| Compound | Space group | Case | Theory | Calculated band gap Eg [eV] |
|---|---|---|---|---|
| Sr4Zn | I4/m | (101) surface, 7.5 Å film | DFT (r2SCAN) | 0.00 |
| ordered HgSe0.5Te0.5(110) surface | I-42d | film thickness 6.7 Å | HSEsol | 1.32 |